Computed values

[r2SCAN] triclinic In₂F₃ [P1̄]: ΔE(VB1–VB2) = 1.86 eV